Simulation summary

Formula & Method & Al–Cl distance in the transition state, breaking bond [Å] & TS imaginary mode frequency with a frozen slab (absolute value) [cm^-1] & q$_{Bader}$(ads) at the TS [e] & Zero-point energy correction to the forward activation energy [eV] \\
\hline
the reaction AlCl2F* → AlClF* + Cl* on Al/Ir-terminated IrAl(110) & rev-vdW-DF2 & 3.00 & 20 & -0.20 & -0.01 \\